{"compound": "MnS2", "space_group": "Pnnm", "method": "DFT (LDA)", "remark": "not the ground state; doubtful", "density of states N(E) averaged over approximately EF ± 0.2 eV [states/eV per atom]": 0.379, "degree of spin polarisation around EF [%]": -25.35}
{"compound": "TiZrSi₂", "space_group": "#26", "method": "DFT-PBE", "density of states N(E) averaged over approximately EF ± 0.2 eV [states/eV per atom]": 0.312}
{"compound": "GeSi₃C₄", "space_group": "#25", "system": "(001) biaxial strain, ε = -1%", "method": "GFN1-xTB (tight binding)", "remark": "doubtful: it relaxed to a cell whose proportions differ from the given one's by over 8%", "density of states N(E) averaged over approximately EF ± 0.2 eV [states/eV per atom]": 0.254, "strain energy [meV atom⁻¹]": 2.571, "mean in-plane stress σ∥ (positive = tensile) [GPa]": -2.926}
{"compound": "ScTaN₂", "space_group": "#194", "system": "shear strain of +1.5% between the [112̄0] and [0001] directions", "method": "DFT-PBEsol", "density of states N(E) averaged over approximately EF ± 0.2 eV [states/eV per atom]": 0.018, "strain energy [meV atom⁻¹]": 1.567, "shear stress [GPa]": 3.133}